Simulation summary

According to PBE+D3(BJ), MnO2 [Pnnm, #58] (remark: not the ground state) has a density of 5.143 g/cm³, a mean distance to the nearest neighbour of 1.889 Å, a lattice constant a of 4.337 Å, a lattice constant b of 4.514 Å, a lattice constant c of 2.868 Å and a shortest distance from Mn to another atom of 1.889 Å. Measurements on MnO2 (pyrolusite, P42/mnm) find a density of 5.03 g/cm³ (298 K).

At the HSE06 hybrid DFT level, NaLi2Bi3S6 [C2/m] (+3% biaxial strain in the (010) plane, other dimensions held) shows a calculated band gap of 2.04 eV.

At the MACE-MPA-0 (machine-learned potential) level, HfTiO4 [I-4m2] (+3% uniaxial strain along [001]) shows an energy relative to the unstrained cell of 4.688 meV/atom and a uniaxial stress, positive in tension of 3.804 GPa.

According to PET-OMat-S (machine-learned potential), HgSeTeZn [R3m, #160] (remark: without LO-TO splitting) has a highest zone-center phonon of 162 cm-1.